Computed values

crystal; space group; system; functional; remark; result
Ga4SnSb2S; Fmm2; -; PBEsol; -; bulk modulus B 48 GPa
GdGa2 (11-20) surface; P6/mmm; 8.4 Å thick film; HSE12s; -; "mean density of states in a window of roughly ±0.2 eV centred on EF 0.618 states/eV per atom; spin polarization near the Fermi level -11.81 %; largest on-site spin moment 7.282 μ_B"
Na2ReI6; P-31m; -; BEEF-vdW; not the ground state; net spin moment 0.33 μB per atom
β-MoB2; R-3m; -; AM05; -; mean density of states in a window of roughly ±0.4 eV centred on EF 0.294 states/eV per atom
Ta8Ni; I4/mmm; (100) surface, 9.5 Å film; HSEsol; doubtful: it includes the strain energy of another functional's geometry; specific surface energy 3.17 J m⁻²
InNiGe; F-43m; -; HSE06; -; "mean density of states in a window of roughly ±0.2 eV centred on EF 0.294 states/eV per atom; average electron speed at the Fermi level 10.66 10⁵ m/s"
La2Rh3Zn; R-3m; substitutional Cu on the Zn site (CuZn), substituted fraction x = 1/4; r2SCAN; -; substitution energy E_sub 0.65 eV
BeZn2STe2 (10-10) surface; P6_3mc; 6.9 Å thick film; SOGGA; -; calculated electronic band gap 1.49 eV
MgCd2ZnS4 (11-20) surface; R3m; 4.0 Å thick film; PBEsol; -; electron affinity χ 3.79 eV
RuTlTeO6; P312; -; HSE06; doubtful: it includes the strain energy of another functional's geometry; formation enthalpy -0.84 eV per atom
BaIr; R-3m; neutral Ba vacancy (VBa), calculated in a cell of 28 atoms; r2SCAN; -; "mean outward NN displacement Δr around the defect 0.024 angstrom; displacement d_max of the most displaced host atom 0.092 angstrom"
TiNi5Cu2 (100) surface; I4/mmm; 9.0 Å thick film; v2-sregTM; -; electron work function 4.72 eV
VMoO5; P4/n; substitutional K on the Mo site (K_{Mo}), substituted fraction x = 1/4; r2SCAN-L; -; "mean density of states in a window of roughly ±0.4 eV centred on EF 0.370 states/eV per atom; spin polarization near the Fermi level -35.55 %; total magnetic moment per cell 1 μ_B; largest on-site spin moment 0.112 μ_B"
Ti12Al2SnPb; P3m1; -; r2SCAN; -; "mean density of states in a window of roughly ±0.4 eV centred on EF 0.989 states/eV per atom; E_mix (ref. Ti6AlSn and Ti6AlPb, both P-3m1) 0.626 meV/atom"
LaNi9In2; P4/mbm; (100) surface, 4.1 Å film; AM05; -; net spin moment 0.20 μB per atom
Zr6GeBi2 (10-10) surface; P-62m; 19.8 Å thick film; HISS; -; mean density of states in a window of roughly ±0.2 eV centred on EF 0.443 states/eV per atom